Computed values

crystal & space group & case & functional & remark & result \\
\hline
cubic Ta (tantalum metal) & Im-3m, no. 229 & random substitution of tantalum by copper, defect-to-lattice-site ratio 12.0:100 & GGA-PBEsol & - & volumetric mass density 16.4 g/cm³; relative volume difference from the pristine crystal with the same number of sites (uncertain by 0.5 percentage points or more) -3.6 % \\
cubic Rh (rhodium metal) & Fm-3m, no. 225 & random substitution of rhodium by tantalum, defect-to-lattice-site ratio 5.8:100 & GGA-PBEsol & - & volumetric mass density 13.1 g/cm³; relative volume difference from the pristine crystal with the same number of sites (uncertain by 0.5 percentage points or more) 1.5 % \\
orthorhombic NiSi (nickel monosilicide) & Pnma, no. 62 & random substitution of nickel by cobalt, 3.1 defects per 100 lattice sites, i.e. 6% of the Ni sublattice & GGA-PBEsol & - & volumetric mass density 6.12 g/cm³; relative volume difference from the pristine crystal with the same number of sites (uncertain by 0.5 percentage points or more) -0.5 % \\
Ni48Al12N40 as a non-crystalline solid & - & melt-quench structure, spins initialised parallel & GGA-PBEsol & some light atoms bonded to each other; partly a metal with trapped N2 molecules; its elements have begun to separate, so it may depend on the cell's size; not fully relaxed; a learned potential made the glass & mass-to-volume ratio m/V 5.48 g/cm³ \\
NiAl & Pm-3m & randomly placed S atoms on Al sites, 6.1 per 100 lattice sites, or 12% of the Al sites & GGA-PBEsol & many defects may have changed form on relaxing; not fully relaxed & volumetric mass density 6.03 g/cm³; relative volume difference from the pristine crystal with the same number of sites (uncertain by 0.5 percentage points or more) 1.7 % \\
Hf0.25Zr0.75O2 with the monoclinic P21/c structure, Ca acceptors on 6.25% of the cation sublattice, O-site vacancies (3.12%) providing charge compensation & - & σ = 0, single SQS configuration, Zr23Hf7Ca2O62 & r²SCAN+rVV10 & - & crystallographic density 6.526 g/cm³; effective polar phonon frequency 343 1/cm \\
cubic W (tungsten) & Im-3m, no. 229 & random substitution of tungsten by tin, defect-to-lattice-site ratio 3.0:100 & GGA-PBEsol & - & volumetric mass density 19.3 g/cm³; relative volume difference from the pristine crystal with the same number of sites (uncertain by 0.5 percentage points or more) 0.7 % \\
cubic RuAl (ruthenium aluminide) & Pm-3m, no. 221 & random substitution of ruthenium by nickel, 11.8 defects per 100 lattice sites, i.e. 24% of the Ru sublattice & GGA-PBEsol & - & volumetric mass density 7.60 g/cm³; relative volume difference from the pristine crystal with the same number of sites (uncertain by 0.5 percentage points or more) -2.2 % \\